Crystal, Case, Method, Remark, Result
amorphous In-Zn oxide (In:Zn = 1:3), "O atom (bonded to 4 Zn; 3.85 Å from the defect) at interstitial H (charge -1; as a hydroxyl; nearest metals In at 2.3 Å, Zn at 2.4 Å, Zn at 2.6 Å, In at 2.7 Å and Zn at 2.7 Å)", r²SCAN, "such values missed their lab check; a learned potential made the glass; it may ionize in a larger cell; metals trap two of the electrons, and in HSE06 such forms are almost never as stable as charge +1", quadrupole coupling C_Q of ¹⁷O -2.24 MHz; field-gradient asymmetry η 0.58
a-InGaZnO₄ model prepared by cooling at 3 K/ps, "O atom (of a hydroxyl; neighbours Zn at 2.02 Å (which has 4 O), Ga at 2.16 Å (5 O), In at 2.32 Å (6 O); H at 0.991 Å; 0.99 Å from the defect) at interstitial H (charge +1; as a hydroxyl; nearest metals Zn at 2.4 Å, Zn at 2.5 Å, In at 2.6 Å, Ga at 2.9 Å and In at 3.0 Å)", LAK on r2SCAN geometries, such values missed their lab check; a learned potential made the glass; includes a lasting rearrangement of the glass, quadrupole coupling C_Q of ¹⁷O -4.70 MHz; field-gradient asymmetry η 0.65
amorphous 10:1:1 indium-gallium-zinc oxide, "O atom (bonded to 3 In; 2.48 Å from the defect) at interstitial H (charge -1; as H on metal; nearest metals In at 2.0 Å, In at 2.0 Å, In at 2.5 Å, In at 3.0 Å and Zn at 3.1 Å)", HSE06 on r2SCAN geometries, such values missed their lab check; a learned potential made the glass; usually not the lowest form at this charge, quadrupole coupling C_Q of ¹⁷O 7.33 MHz
amorphous In-Ga-Zn oxide (In:Ga:Zn = 2:3:1), "O atom (bonded to 2 In and 1 Ga; 3.00 Å from the defect) at interstitial H (charge +1; as a hydroxyl; nearest metals Ga at 2.4 Å, Zn at 2.8 Å, In at 2.8 Å, In at 3.4 Å and In at 3.5 Å)", r²SCAN, such values missed their lab check; a learned potential made the glass, quadrupole coupling C_Q of ¹⁷O -3.95 MHz; field-gradient asymmetry η 0.83
amorphous 2:1:1 indium-gallium-zinc oxide, "O atom (bonded to 3 In and 1 Ga; 2.95 Å from the defect) at interstitial H (charge +1; as a hydroxyl; nearest metals In at 2.6 Å, Ga at 2.6 Å, In at 2.7 Å, Ga at 2.8 Å and In at 2.8 Å)", LAK on r2SCAN geometries, such values missed their lab check; a learned potential made the glass, quadrupole coupling C_Q of ¹⁷O -2.74 MHz
amorphous form of In₂O₃, "O atom (bonded to 4 In at 2.10 to 2.29 Å), quenched, defect-free, sample ID 4", HSE06 on r2SCAN geometries, such values missed their lab check; a learned potential made the glass, quadrupole coupling C_Q of ¹⁷O 2.38 MHz
amorphous 1:1:2 indium-gallium-zinc oxide, "O atom (bonded to 1 Ga and 2 Zn; 2.64 Å from the defect) at an O vacancy holding one H (charge -1; as H on metal; the missing O was bonded to 2 In and 2 Zn; nearest metals In at 1.7 Å, Zn at 1.9 Å, Zn at 2.0 Å, Zn at 2.6 Å and Zn at 3.3 Å)", HSE06 on r2SCAN geometries, "such values missed their lab check; a learned potential made the glass; it may ionize in a larger cell; metals trap two of the electrons, and in HSE06 such forms are almost never as stable as charge +1; includes a lasting rearrangement of the glass", quadrupole coupling C_Q of ¹⁷O -4.58 MHz
amorphous Ga2O3, "O atom (bonded to 3 Ga; 3.25 Å from the defect) at interstitial H (charge +1; as a hydroxyl; nearest metals Ga at 2.2 Å, Ga at 2.3 Å, Ga at 2.6 Å, Ga at 2.9 Å and Ga at 2.9 Å)", r²SCAN, such values missed their lab check; a learned potential made the glass; includes a lasting rearrangement of the glass, quadrupole coupling C_Q of ¹⁷O 5.37 MHz; field-gradient asymmetry η 0.40
amorphous In-Ga-Zn oxide (In:Ga:Zn = 1:3:2), "O atom (bonded to 1 In, 1 Ga and 1 Zn; 2.95 Å from the defect) at an O vacancy (charge 0; the missing O was bonded to 2 In and 1 Ga; nearest metals In at 1.6 Å, Ga at 1.9 Å, In at 2.0 Å, Ga at 3.2 Å and Ga at 3.2 Å)", LAK on r2SCAN geometries, such values missed their lab check; a learned potential made the glass, quadrupole coupling C_Q of ¹⁷O 4.26 MHz
amorphous 3:1:2 indium-gallium-zinc oxide, "O atom (bonded to 1 In, 1 Ga and 1 Zn; 3.51 Å from the defect) at an O vacancy (charge 0; the missing O was bonded to 1 In, 2 Ga and 1 Zn; nearest metals In at 1.7 Å, Ga at 2.0 Å, Zn at 2.1 Å, Ga at 2.2 Å and In at 3.7 Å)", HSE06 on r2SCAN geometries, such values missed their lab check; a learned potential made the glass; it may ionize in a larger cell, quadrupole coupling C_Q of ¹⁷O 5.02 MHz
"gallium zinc oxide (amorphous, 2 Ga per 1 Zn)", "O atom (bonded to 3 Ga and 1 Zn; 3.63 Å from the defect) at interstitial H (charge +1; as a hydroxyl; nearest metals Zn at 2.2 Å, Zn at 2.4 Å, Zn at 2.5 Å, Ga at 2.7 Å and Zn at 2.9 Å)", r²SCAN, such values missed their lab check; a learned potential made the glass, quadrupole coupling C_Q of ¹⁷O -3.37 MHz; field-gradient asymmetry η 0.75
"indium gallium oxide (amorphous, 3 In per 1 Ga)", "O atom (neighbours Ga at 1.81 Å (which has 4 O), In at 2.04 Å (5 O), In at 2.22 Å (6 O); 2.91 Å from the defect) at an O vacancy holding one H (charge -1; as H on metal; the missing O was bonded to 1 In and 2 Ga; nearest metals Ga at 1.8 Å, In at 2.0 Å, Ga at 2.7 Å, Ga at 3.0 Å and Ga at 3.5 Å)", LAK on r2SCAN geometries, "such values missed their lab check; a learned potential made the glass; it may ionize in a larger cell; metals trap two of the electrons, and in HSE06 such forms are almost never as stable as charge +1", quadrupole coupling C_Q of ¹⁷O 4.85 MHz; field-gradient asymmetry η 0.16
"indium gallium oxide (amorphous, 1 In per 1 Ga)", "O atom (bonded to 1 In and 3 Ga; 2.67 Å from the defect) at interstitial H (charge +1; as a hydroxyl; nearest metals Ga at 2.4 Å, Ga at 2.5 Å, In at 2.5 Å, In at 2.6 Å and Ga at 3.1 Å)", r²SCAN, such values missed their lab check; a learned potential made the glass, quadrupole coupling C_Q of ¹⁷O 2.31 MHz; field-gradient asymmetry η 0.59
amorphous 4:2:3 indium-gallium-zinc oxide, "O atom (bonded to 2 In and 2 Zn; 3.70 Å from the defect) at interstitial H (charge -1; as H on metal; nearest metals In at 1.9 Å, In at 1.9 Å, Zn at 3.5 Å, Zn at 3.5 Å and In at 3.6 Å)", LAK on r2SCAN geometries, such values missed their lab check; a learned potential made the glass; usually not the lowest form at this charge; includes a lasting rearrangement of the glass, quadrupole coupling C_Q of ¹⁷O 2.74 MHz
amorphous 3:2:1 indium-gallium-zinc oxide, "O atom (bonded to 2 In, 1 Ga and 1 Zn; 3.90 Å from the defect) at interstitial H (charge -1; as a hydroxyl; nearest metals Zn at 2.3 Å, Ga at 2.5 Å, In at 2.7 Å, In at 2.7 Å and In at 2.7 Å)", HSE06 on r2SCAN geometries, "such values missed their lab check; a learned potential made the glass; it may ionize in a larger cell; metals trap two of the electrons, and in HSE06 such forms are almost never as stable as charge +1; includes a lasting rearrangement of the glass; the sign means little, as η is near 1", quadrupole coupling C_Q of ¹⁷O -1.29 MHz
amorphous 1:3:6 indium-gallium-zinc oxide, "O atom (bonded to 1 In, 1 Ga and 1 Zn at 1.83 to 2.18 Å), quenched, defect-free, sample ID 3", LAK on r2SCAN geometries, such values missed their lab check; a learned potential made the glass, quadrupole coupling C_Q of ¹⁷O 4.90 MHz
"indium gallium oxide (amorphous, 2 In per 1 Ga)", "O atom (bonded to 4 In; 3.29 Å from the defect) at an O vacancy holding two H (charge +2; as one H on metal and a hydroxyl; the missing O was bonded to 4 In; nearest metals In at 2.1 Å, In at 2.2 Å, In at 2.3 Å, In at 2.6 Å and In at 3.6 Å)", HSE06 on r2SCAN geometries, such values missed their lab check; a learned potential made the glass, quadrupole coupling C_Q of ¹⁷O -2.37 MHz
amorphous 4:1:1 indium-gallium-zinc oxide, "O atom (neighbours In at 2.06 Å (which has 5 O), In at 2.11 Å (5 O), In at 2.12 Å (5 O); 2.57 Å from the defect) at an O vacancy holding one H (charge +1; as H on metal; the missing O was bonded to 2 In and 2 Ga; nearest metals Ga at 1.8 Å, Ga at 2.0 Å, In at 2.3 Å, In at 2.4 Å and Ga at 3.4 Å)", LAK on r2SCAN geometries, such values missed their lab check; a learned potential made the glass, quadrupole coupling C_Q of ¹⁷O 4.32 MHz; field-gradient asymmetry η 0.31
"indium zinc oxide (amorphous, 2 In per 1 Zn)", "O atom (bonded to 3 In and 1 Zn at 2.04 to 2.24 Å), quenched, defect-free, sample ID 1", LAK on r2SCAN geometries, such values missed their lab check; a learned potential made the glass, quadrupole coupling C_Q of ¹⁷O 2.64 MHz